Q: What does HSE give for an O vacancy near the SiO$_2$/polar-Al$_{0.25}$Ga$_{0.75}$N interfaces (4.4 Å into amorphous SiO$_2$ from interface 1 (metal-polar Al$_{0.25}$Ga$_{0.75}$N(0001)/SiO$_2$), site bonded to 2 Si) (remark: one site in one model; includes a wider rearrangement of the stack; not converged with the cell's size; this method missed its lab check)?
A: The (+1/0) charge transition level above the a-SiO$_2$ VBM is 4.16 eV and the (+1/0) charge transition level below the CBM of amorphous SiO$_2$ is 3.31 eV.

Q: What does harmonic transition-state theory on RPBE//rev-vdW-DF2 give for the loss of one F atom from adsorbed Hf(NH$_3$)F$_3$ to the Hf/N-terminated HfN(100) surface, leaving Hf(NH$_3$)F$_2$* and F*?
A: The log10 of the forward rate constant in s⁻¹ at 200 °C is 4.0, the log10 of the forward rate constant in s⁻¹ at 300 °C is 5.4, the log10 of the forward rate constant in s⁻¹ at 400 °C is 6.4 and the log10 of the reverse rate constant in s⁻¹ at 300 °C, per site at unit coverages is 3.4.

Task: estimate the PBEsol on HSE06 geometries result for an O vacancy with added F (charge 0; spin moment 1 μB; 0.7 Å into the orthorhombic Hf0.5Zr0.5O2 from the interface; nearest its centre are F at 0.0 Å, Hf at 2.1 Å and Zr at 2.1 Å) in a stack of interface model of orthorhombic Hf$_{0.5}$Zr$_{0.5}$O$_2$(100) on a-SiO$_2$ (remark: atoms' shifts narrowly missed their lab check; one small model of the interface; the alloy is an ordered stand-in).
Answer: initial-state O 1s binding energy shift due to the defect, for a single atom 3.2 Å from the defect centre 0.18 eV

Task: estimate the LAK on r²SCAN geometries result for an H atom (neighbours Ga at 1.62 Å (which has 3 O), Ga at 1.88 Å (4 O); nearest O at 2.54 and 2.65 Å) at an O vacancy holding one H (charge 0; as H on metal; the missing O was bonded to 3 Ga and 1 Zn; nearest metals Ga at 1.7 Å, Ga at 1.9 Å, Ga at 2.5 Å, Zn at 2.7 Å and Ga at 3.6 Å) in amorphous mixed oxide of indium, gallium and zinc in the atomic proportions 1:4:1 (remark: a learned potential made the glass; it may ionize in a larger cell; this form is never the stable one in HSE06).
Answer: atomic s spin population ρ$_s$ in the PAW sphere 0.002 electrons

Q: What does r²SCAN ΔSCF on r²SCAN+rVV10 geometries give for a Cl atom (bonded to Al of the surface) of the adsorbed product of the step AlCl3 → AlCl2* + Cl* on pristine aluminum (111) substrate (θ = 0.91 nm⁻²) (remark: not checked against measurements; the product may have lower forms)?
A: The Cl 2p3/2 BE shift (after adding the work function of the surface without adsorbates, reference: Cl attached to Al in AlCl$_3$ vapor) is -4.31 eV, the Cl 2p3/2 BE shift, initial-state part (adsorbate-free surface WF added, reference: Cl bonded to Al in gas-phase AlCl$_3$) is -1.56 eV and the Cl 2p3/2 BE shift due to final-state effects, referenced to Cl bound to Al in AlCl$_3$ vapor (WF of the adsorbate-free surface added to the BE) is -2.75 eV.

Task: estimate the PBEsol ΔSCF on r²SCAN+rVV10 geometries result for an N atom (in C7H14HfN3; bonded to H, N and Hf; accepting an H bond from O, donating an H bond to O) of the adsorbed product of the step O-Hf(C5H5)(NMe2)2* + N2H4 → O-Hf(C5H5)(NMe2)(NHNH2)* + HNMe2 (earlier: HfCp(NMe2)3 binds at O-H and loses NMe2 as HNMe2) on (101) face of alpha-cristobalite SiO$_2$ carrying 4.9 hydroxyls per square nanometre as single silanols (θ = 0.61 nm⁻²) (remark: its lab check passed, but had no case like this; the product may have lower forms).
Answer: N 1s core ionization energy (relative to the vacuum level of the surface with no adsorbate, calibrated using one experimental peak) 404.66 eV

Task: estimate the r²SCAN ΔSCF on r²SCAN+rVV10 geometries result for an O atom (in C6H14O3V; bonded to V; accepting an H bond from O) of the adsorbed product of the step O-H* + VO(OiPr)3 → O-VO(OiPr)2* + iPrOH on hydroxylated α-Al2O3(0001), with 15.3 bridging OH per nm² (coverage 0.73 per nm²) (remark: its lab check passed, but had no case like this; the product may have lower forms; less sure, as electrons probably drifted into a level that the hole pulls down).
Answer: O 1s core ionization energy (relative to the vacuum level of the surface with no adsorbate, calibrated using one experimental peak) 535.23 eV, O 1s binding energy shift relative to the substrate peak 0.99 eV and final-state (screening) contribution to the O 1s binding energy shift from the substrate line -1.01 eV

Task: estimate the LAK on r²SCAN geometries result for an O atom (bonded to 2 Ga and 1 Zn; to 2 Ga and 2 Zn without the defect; 2.12 Å from the defect) at interstitial H (charge -1; as a hydroxyl; nearest metals Ga at 2.5 Å, Zn at 2.6 Å, Ga at 2.7 Å, Zn at 2.7 Å and Zn at 2.7 Å) in Ga-Zn-O in the amorphous phase (Ga:Zn at. ratio 1:2) (remark: such values missed their lab check; a learned potential made the glass; metals trap two of the electrons, and in HSE06 such forms are almost never as stable as charge +1).
Answer: ¹⁷O quadrupolar coupling constant C_Q 4.07 MHz

Task: estimate the r²SCAN+rVV10 result for an unsupported 5-cation-layer HfO$_2$ ($\bar{1}$11) slab cleaved from the monoclinic P21/c phase (HF coverage of 1 per 44 Å² on each side) (remark: not checked against measurements).
Answer: cation layer 1–2 spacing (surface layer = 1, avg. of both sides) 3.118 Å and cation layer 2–3 spacing (surface layer = 1, avg. of both sides) 3.135 Å

Q: What does r²SCAN give for substitutional indium (In_Al) near the interface in an amorphous Al$_2$O$_3$-on-InGa$_3$Zn$_2$O$_8$ stack, both layers amorphous (1.3 Å into the amorphous Al2O3 from interface 2, at a site bonded to 4 O, Fermi level at the VBM of amorphous InGa3Zn2O8, against tetragonal In and fcc Al) (remark: one site in one model; not checked against measurements)?
A: The formation energy of the 0 charge state is 4.51 eV.

Q: What does RPBE give for a regular Al-O bond near the interface of Al$_2$SiO$_5$ on GaN(0001) (1.1 Å into the amorphous Al2SiO5 from interface 2, the N face, (000-1), of GaN against Al2SiO5, total charge 0, reaction: Al-O + H2 → Al-H + H-O) (remark: one path at one site in one model; the bonds that change differ from those named; the products have a lower arrangement; not checked against measurements)?
A: The E$_{FS}$ − E(site⁰) − E(H$_2$, gas) is 2.44 eV.

Q: What does HSE06-D3//r²SCAN+rVV10 give for OH adsorbed on bare Si(111), with adatoms and rest atoms (2×2) (intact molecule, surface coverage 0.65 nm^-2) (remark: the same calculation in r2SCAN+rVV10 missed its lab check; the gap nearly closes, so it's sensitive to the cell and method)?
A: The adsorption energy (negative if bound) is -4.42 eV.

Task: estimate the r²SCAN result for solute Sb atoms in cubic TiN in Fm$\bar{3}$m (chemical potentials bounded by the elemental phases or spontaneous vacancy formation, competing compounds not considered) (remark: not checked against measurements).
Answer: Q$_{int}$ (equilibrium, Ti-rich, from the most stable site) 9.80 eV and Q$_{int}$ (equilibrium, N-rich, from the most stable site) 12.02 eV

Task: estimate the HSE result for an As dopant on a N site neighboring a Mn dopant on a Ga site in hexagonal GaN (charge +2, spin 1, about C3v symmetry, nucleus: N with 1 Mn at 1.81 Å and 3 Ga at 2.01 to 2.03 Å, 1.81 Å from the atom with the most spin, mean of 3 alike).
Answer: ¹⁴N Fermi contact hyperfine constant -4.56 MHz, ¹⁴N anisotropic hyperfine constant b (A∥ = a + 2b) -2.70 MHz, quadrupolar coupling constant C$_Q$ for nitrogen-14 0.78 MHz, EFG asymmetry parameter η 0.76, Voronoi spin population of the atom -0.094 electrons and s contribution to the site's PAW-sphere spin magnetisation -0.005 electrons

Q: What does HSE give for missing O atom near the interface of an Al$_2$O$_3$ film on In$_{0.5}$Ga$_{0.5}$As(110) (2.5 Å into the amorphous Al2O3 from interface 2, the lower (110) face of In0.5Ga0.5As against Al2O3, at a site bonded to 3 Al) (remark: one site in one model)?
A: The total spin magnetic moment (q = +1) is 1 Bohr magnetons, the minimum aluminum–aluminum separation across the vacancy in the +1 charge state is 3.80 Å and the largest Hirshfeld atomic magnetic moment, on Al, in charge state +1 is 0.52 Bohr magnetons.

Q: What does LAK + Landauer transport give for the Ti-decorated Σ9 (221)[1$\bar{1}$0] symmetric tilt grain boundary in fcc Ir (occupying Ir lattice sites, 4.51 solutes per nm²) (remark: the same calculation in r2SCAN missed its lab check on pure metals' clean boundaries; may not be converged)?
A: The additional specific resistance due to the solute is 0.298 fΩ m², the specific resistance (resistance × area) is 0.973 fΩ m², the mean probability of electron backscattering at the interface is 65.2 % and the Landauer conductance per unit area is 0.6701 ×10¹⁵ S/m².